Simulation summary

formula & symmetry & system & method & remark & result \\
\hline
CrRu$_2$ & C2/m & (001) surface, 18.1 Å thick film & DFT (r2SCAN) & doubtful: the run may have ended in a false, metastable or unconverged electronic or spin state & magnetization M 0.30 μ_B/atom \\
PbSnSe$_2$ & P4/nmm & (101) surface, 8.0 Å thick film & DFT (LDA) & - & ionization potential (IP) 4.57 eV \\